## KAsZr₂O₆ [Amm2, no. 38], external pressure of 6 GPa
TPSS results
mean electron mass: 0.99 m_e

## Ba3Mg3In2Ga [P-62m]
HSE03 results
volume: 33 Å³/atom

## PtCoPb₂O₆ [R3̄, no. 148]
DFT-PBEsol results
remark: doubtful
energy of formation: -0.9 eV/atom

## Hf₄Sb₂AsP [P3̄m1, no. 164]
hybrid DFT (HSE06) results
calculated band gap: 0.0 eV